First-principles data

We ran rev-vdW-DF2 on the band of the C-C stretch of CH2 bonded to C and Si (mixed with the C-C stretch of CH3 bonded to C; rock of CH3 bonded to C; one mode per cell) at the reacting site after the step O-H* + Si(nPr)(OMe)3 → O-Si(nPr)(OMe)2* + MeOH on a-SiO₂ (4.1 OH/nm²) (1.5 nm² cell) (remark: one small patch, and a learned potential made the glass; the product may have lower forms) and found that its d_avg of the bonds involved in the stretching mode is 1.540 Å.